Simulation summary

With r2SCAN on r2SCAN+rVV10 geometries, we obtain for a Cl atom (bonded to Si; one of 3 alike) of intact adsorbed Si2Cl6 on bare MgO(100) (coverage 0.71 per nm²) (remark: a bond of the surface opens) a ground-state Bader charge of Cl of -0.76 e, a Bader charge on Cl in the core-hole state, including the charge of the hole of -0.02 e, a Bader electron gain ΔN of the adsorbate in response to core ionization (overestimates the transferred charge) of 0.10 and an initial-state Cl 2p3/2 CLS range over like atoms (max − min) of 0.06 eV.
Calculations on perovskite-type SrTiO$_{3}$ co-doped on the Ti sublattice with 1 Al and 1 Ta per 8 formula units (lowest-energy configuration found, zero stress, space group Pm) with DD-PBE0 on r2SCAN+rVV10 geometries (remark: not checked against measurements) yield a calculated band gap of 3.5 eV.
Calculations on the gas-phase reaction Ga(dmae)3 → Ga(dmae)2 + dmae (dmae: 2-dimethylaminoethoxo) with PBE0-D3(BJ) yield a length of the Ga-O bond to the dissociating ligand before dissociation of 1.828 Å, a length of the Ga-N bond to the dissociating ligand before dissociation of 4.161 Å, a total bond order to the leaving ligand (Wiberg-Mayer analysis) of 0.67, a relaxed stretching force constant of the bond being broken of 277 N/m, a q$_{Bader}$(leaving ligand) in the reactant of -0.71 e and a vertical electronic dissociation energy (unrelaxed fragments) of 430 kJ/mol.
Calculations on one added water molecule (whole or as two hydroxyls) in amorphous InGaZnO4 of low density (4.75 g/cm³) (at a site beside a void where it rests at charge 0 as two hydroxyls, with O bonded to Ga at 1.89 Å, Ga at 2.19 Å, and O bonded to Zn at 1.88 Å, In at 2.20 Å, Fermi level at the conduction band minimum, against water vapour) with r2SCAN meta-GGA (remark: a learned potential made the glass; not checked against measurements, and a related check on crystals missed; without dispersion; one site in one model; includes a lasting rearrangement of the glass) yield a charged-state formation energy (q = 0) of -1.48 eV.